Crystal  System  Functional  Shortest adsorbate-surface Ru-Ru bond length [Å]  Nearest-neighbour C_ads–Ru_surf distance [Å]  r_max(C–C), adsorbate-internal bonds [Å]  Intra-adsorbate Ru–C bond length [Å]
Ru(cymene) adsorbed on Ru(10-15)  cymene: p-cymene  rev-vdW-DF2  2.49  2.16  1.53  2.12